rhombohedral CePa3Se8 [R-3m] was studied in r2SCAN+rVV10, where its E_f equals -1.68 eV atom⁻¹.